Computed values

Compound	Space group	Case	Functional	Remark	Result
α-Al2O3	-	vacancy-N pair (V_O–N_O), overall spin moment 0 μB when the defect charge is +3, 1 μB when it is +2, metastable arrangement when it is +2	DD-r2SCAN	it has rearranged away from the named sites; a lower electronic state was found; one vibration describes it poorly; such values missed their lab check	Huang-Rhys parameter for charge state +3, from the relaxed geometry of charge state +2 64; effective mode energy in charge state +3, one-dimensional +3/+2 configuration coordinate 46 meV; Huang-Rhys parameter for charge state +2, from the relaxed geometry of charge state +3 85; effective mode energy in charge state +2, one-dimensional +3/+2 configuration coordinate 56 meV
loss of one H atom from adsorbed CH3OH to the Mo(321) surface, leaving CH2OH* and H*, at a (CH3)3CN precoverage of 3.0 per nm²	-	1.67 nm² surface supercell	harmonic transition-state theory on RPBE//rev-vdW-DF2	the layer has a lower arrangement that the search missed; the layer rearranges into a higher form than its reference, and a lower one may exist; the search may have missed a lower arrangement of the layer; any barrier to entering the layer is left out	log10 of the reactive sticking coefficient at 300 °C, neglecting site blocking by the layer -15.1
beta-Ga2O3	-	S-on-O substitution, O site type: 3 × Ga at mean 1.91 Å, spin polarization 1 μB at q = +1 and 0 μB at q = 0	DFT-HSE06	one charge is never the lowest (negative U); such values missed their lab check	emission linewidth at 0 K for electron capture by the +1 charge state 0.57 eV
hydroxylated α-cristobalite SiO2(101) (single silanols, 4.9 OH/nm²)	-	band of the torsion of OH bonded to Si (one mode per cell) at the reacting site after the step Hf-O-H* + ZnEt2 → Hf-O-ZnEt* + C2H6 (earlier: HfCl4 binds at O-H and loses Cl as HCl, then H2O replaces the grafted group's Cl with OH, releasing HCl (three times)), 1.6 nm² supercell	r2SCAN+rVV10	not checked against measurements; the product may have lower forms	IR band intensity per simulation cell (electric field along the surface normal) 32 km/mol
clean AlN(0001)-2×2 with Al adatoms	-	reaction Al(CH3)3(g) → Al(CH3)2* + CH3* (dissociative adsorption; Al(CH3)2 goes to the Al rest atom and CH3 to the Al adatom) at an adatom and the nearest rest atom (bare Al and bare Al), 1.00 nm² cell	r2SCAN+rVV10	not checked against measurements	initial-state adsorption energy ΔE_ads (negative if energetically favourable) -2.11 eV
rutile SnO2	P42/mnm	Si on O's site	DD-RSH-CAM	this charge state isn't settled	Δr(Si) from the lattice site, q = +6 1.70 Å; Δr(Si) from the lattice site, q = +4 1.74 Å; nearest-neighbour distance dNN of Si (neighbour: O), charge +2 1.62 Å; Δr(Si) from the lattice site, q = +2 2.09 Å
cubic BN (F-43m) with Sn at 6.25% of the B positions and a dopant density of 5.3 × 10²¹ /cm³	-	without spin-orbit coupling, periodic arrangement of neutral dopant atoms, undoped bulk r2SCAN cell dimensions	TASK on r2SCAN geometries	the same calculation in HSE06 missed its lab check; the mass is rough, as the band is strongly mixed	electron Drude effective mass 0.571 m₀; bare plasma frequency ωp 3.58 eV
monoclinic HfO2	-	Sn-S pair (Sn_Hf–S_O), charge +1, spin 1/2, on the O site with 3 Hf at a mean 2.08 Å, about C1 symmetry, nucleus: Hf with 7 O at 2.05 to 2.31 Å and 1 S at 2.88 Å, 2.88 Å from the atom with the most spin	r2SCAN on HSE06 geometries	this charge is never the stable one	atomic spin population (Voronoi partitioning) -0.007 electrons
4H-SiC	P63mc	Be on Si's site next to P on C's site, 4H polytype, charge 0, spin 1/2, on the hexagonal site of Si and the quasi-cubic site of C, about C1 symmetry, nucleus: P with 1 Be at 2.12 Å and 3 Si at 2.16 to 2.17 Å, part of the defect and with the most spin	r2SCAN on HSE06 geometries	-	atomic spin population (Voronoi partitioning) 0.218 electrons
a-InZnO (In:Zn = 2:1)	-	In atom (bonded to 5 O; to 6 O without the defect; 2.46 Å from the defect) at an O vacancy (charge 0; the missing O was bonded to 4 In; nearest metals In at 1.7 Å, In at 2.4 Å, In at 2.5 Å, In at 2.8 Å and Zn at 3.7 Å)	DFT-r2SCAN	such values missed their lab check, which had only other elements; a learned potential made the glass; includes a lasting rearrangement of the glass	C_Q (e²qQ/h) of ¹¹⁵In 287 MHz; η (EFG) 0.64
gaseous Si(OMe)3(dmae)	-	name: (2-dimethylaminoethoxy)trimethoxysilane	ωB97X-D3(BJ)	-	E_ZPE 7.514 eV
α-Ga2O3:Ge (R-3c) with 1.56% of Ga replaced by Ge (6.5 × 10^20 cm^-3)	-	without spin-orbit coupling, periodic arrangement of neutral dopant atoms, undoped bulk r2SCAN cell dimensions	LAK on r2SCAN geometries	the same calculation in HSE06 missed its lab check	height of the Fermi level above the valence band top 4.640 eV; electron Drude effective mass 0.377 m₀; bare plasma frequency ωp 1.54 eV